Simulation summary

At the MACE-MPA-0 (machine-learned potential) level, a gold substitutional on niobium (Au_Nb) in Nb2GaC MAX phase (1/16 substitution) shows a substitutional energy of 2.83 eV.

At the r²SCAN level, a copper substitutional on cobalt (Cu_Co) in Ti2Co2NiSi4 (space group P-3m1, no. 164) (25% Cu doping) (remark: doubtful: the average over energy may be far from the value at the Fermi level itself, and can even change the other way) shows a mean density of states in a window of roughly ±0.4 eV centred on EF of 0.386 states/eV per atom.

According to HSE, the (11-20) surface of SrCoGe2 (space group R-3m) (8.0 Å film) (remark: doubtful) has a work function Φ of 3.48 eV.

At the r²SCAN level, a neutral palladium-on-gold antisite (Pd_Au) (site 1 of 2) in MnPd12Au3 (space group P4/mmm, no. 123) (supercell of 32 atoms) shows a mean density of states in a window of roughly ±0.4 eV centred on EF of 1.065 states/eV per atom and a maximum site-projected spin moment of 4.271 μB.

At the GGA-PBEsol level, a neutral Li vacancy (site 2 of 3) in Li5HF4 (space group R-3m) (40-atom cell) shows a net spin magnetisation per cell of 1 μB and a maximum site-projected spin moment of 0.228 μB.

According to HSE, neutral lithium in an interstitial position (Li_i) in Al6PAs3Sb2 (space group Pm, no. 6) (supercell of 24 atoms) has a theoretical widest band gap in the vicinity of the Fermi level of 1.440 eV and a theoretical HOMO-LUMO energy gap ΔEHL of 0.000 eV.

According to TASK, ZnSbI (space group Cmcm, no. 63) has a hole eff. mass (directional harmonic avg.) of 0.308 m_0.

According to GGA-PBEsol, Np2Ni2In (space group P4/mbm) (remark: not the ground state) has a heat of formation of 0.20 eV atom⁻¹.